Formula & System & Theory & Remark & Equilibrium trap charge state with the Fermi level at E$_v$ of GaN [e] & Stable charge state at the CBM of GaN [e] \\
\hline
S_N substitutional at a three-Ga-backed N dangling-bond site near a Si$_3$N$_4$/polar-face GaN interface & interface 2 (Si$_3$N$_4$ on N-polar GaN(000-1)), 1.0 Å into the GaN & TASK & one site in one model; shallow levels aren't counted; the carrier is trapped on other atoms nearby & 2 & 0.00 \\